reaction Sc(MeCp)3* → Sc(cyclo[C(CH2)CHCHCHCH])(MeCp)2* + H* on Al/Sc-terminated Al3Sc(111) precovered with 3.4 C2H5 per nm², simulation cell of 2.03 nm² in the surface plane | r²SCAN+rVV10//rev-vdW-DF2 (remark: the same calculation in rev-vdW-DF2 missed its lab check on clean surfaces' barriers; the surface itself rearranges; the layer rearranges into a higher form than its reference, and a lower one may exist; any barrier to entering the layer is left out) | energy of the transition state relative to the gas-phase reactant: 0.42 eV
thermal ALD of Co on Co(0001) from CoCl2, then AlH3(N(CH3)3), doses: 10 Pa for 2 s then 100 Pa for 10 s, with 5 s purges | a mean-field microkinetic model on r²SCAN+rVV10//rev-vdW-DF2 (worse than guessing on published processes) (remark: this model missed its lab check; growth may be false or begin too cold, as the functionals may put it too far downhill; some by-products' volatility is assumed; saturation is unsure, as dense layers rebuild the surface; the cycles deposit an excess of the co-reactant's metal, off the film's composition, with solid AlN favoured; the co-reactant alone keeps depositing its own metal; the outcome rests on a by-product's vapour pressure, which is very unsure) | net Co growth per cycle (300 °C): 6.9 atoms/nm²